Computed values

Formula	Symmetry	System	Theory	Result
Si2Bi2Se	P2/m	-	r²SCAN+rVV10	magnetic moment 0.0 μB per atom
intermetallic Co3Ga2	R-3m	-	r²SCAN+DMFT at 600 K with a fixed double counting	magnetic ions' share of the states at the poorer edge of the gap by DMFT, taken as 0 if there is no gap or a wide band sets it 0.00 %
intermetallic ZrAuIn	F-43m	-	r2SCAN	magnetic moment 0.0 μB per atom
intermetallic ScTi4CoPd14	P4/mmm	-	PBEsol	formation energy -0.7 eV per atom
nickel dioxide	P4_2/mnm	-	r2SCAN	theoretical band gap 0.0 eV
Al2B (aluminum boride)	P2_1/c	-	r2SCAN	volume 13 Å³ per atom
Ba2CrRuO6 (barium chromium ruthenium oxide)	P-3m1	-	r2SCAN	volume 13 Å³ per atom
Cu2PdGeO5	Pmma	-	r2SCAN	largest atomic moment 0.59 μB; magnetisation 0.00 T; lead of parallel spins over the best other order -21 meV per magnetic atom
scandium oxybromide	R-3m	-	r²SCAN+rVV10	magnetic moment 0.0 μB per atom
VCr2P3 (vanadium chromium phosphide)	P6_3/mcm	-	r2SCAN	density 4.72 g/cm³; energy above competing phases 33 meV/atom; cohesive energy 4.29 eV/atom; states at Fermi level 0.45 per eV per atom
MgAl3GeN5	P2_1	-	r2SCAN	volume 11 Å³ per atom
BaFe2TeO6	Cmc2_1	-	r2SCAN	density 5.94 g/cm³; energy above competing phases 71 meV/atom; cohesive energy 4.89 eV/atom
intermetallic Mn3Ir4	R3	-	r2SCAN	magnetic moment 0.0 μB per atom
α-NbO2	I41/a	(100) surface	r2SCAN	work function 3.9 eV
Sc2Se3	Immm	-	r²SCAN+rVV10	magnetic moment 0.0 μB per atom
SiTe2Se2	P3_1	-	r²SCAN+rVV10	volume 34 Å³ per atom